{"compound": "multilayer WS₂ (layers: 5, stacking: AbA BcB AbA BaB AbA)", "system": "sites lettered from the bottom, anions in capitals", "method": "HSE06-D3(BJ) on r²SCAN+rVV10 geometries", "remark": "not checked against measurements", "electrostatic potential step (vacuum above minus below) [mV]": 1.0, "out-of-plane 2D polarization (positive upward) [pC/m]": 0.009}